Calculated properties

AlN [Pmn2_1]
functional: r²SCAN, an upper bound
polar well depth: 0.7 meV atom⁻¹
polarisation reversal barrier: 106.2 meV atom⁻¹

Ba2SmMoO6 [C2/m]
functional: r²SCAN+U, an upper bound
polar well depth: 0.0 meV atom⁻¹
polarisation reversal barrier: 0.0 meV atom⁻¹